| compound | case | theory | remark | result |
|---|---|---|---|---|
| bare amorphous InGaZnO4 | surface Ga atom (bonded to 4 O, and to N of the adsorbate; 1.7 Å below the adsorbate-free surface's top heavy atom) beside intact adsorbed HfCp(NMe2)3, coverage 0.86 per nm² | r2SCAN on r2SCAN+rVV10 geometries | one small patch, and a learned potential made the glass | initial-state Bader charge of Ga (no core hole) 1.84 e; Bader charge on Ga in the core-hole state, including the charge of the hole 2.19 e |
| gallium nitride (GaN) | Si–H complex (Si_Ga–H_i), charge state 0 | r²SCAN | - | mean Bader charge on 2 Ga atoms at 3.4 Å from the defect centre 1.62 e; q_Bader(Ga) for one atom 3.5 Å from the defect center 1.61 e; mean Bader charge on 3 Ga atoms at 4.0 Å from the defect centre 1.61 e |